Formula  Symmetry  Case  Functional  Result
Hg2Ga4GeSiP8  P2, no. 3  -  HSE06  computed E_g^dir 1.47 eV; bandgap calculated with spin–orbit coupling (SOC) 1.26 eV; density 5.07 g cm⁻³; formation energy ΔE_cp relative to the most competing phases 31 meV/atom
K2SnNb3O8F  Cm  -  r²SCAN  formation energy per atom -2.58 eV/atom
CaPr3Zn2  P4/mmm, no. 123  -  r²SCAN  formation energy per atom -0.21 eV/atom
Ta3Mo4Re2Fe(111)  P4/mmm, no. 123  -  r²SCAN  γ_surf 3.17 J m-2
MgHf5N6(10-1)  C2/m, no. 12  -  r²SCAN  work function Φ 1.83 eV
CdZn3Sb8O16  C2  -  r2SCAN+rVV10  bulk modulus 42 GPa
GaAl2As3  Imm2, no. 44  temperature: 300  r²SCAN  phonon thermal conductivity along the c axis at 300 K from r2SCAN Boltzmann transport calculations 43.30 W/(m·K)
In4B9Se9  P-1, no. 2  -  r²SCAN  net spin moment 0.00 μB per atom